DFT results

1. Zr2ScRhCu2Al3 (Amm2): r2SCAN+rVV10 (remark: doubtful: it includes the strain energy of another functional's geometry) mixing energy relative to Zr3RhCu2Al3 and Sc3RhCu2Al3 in the P-62m structure 2.968 meV per atom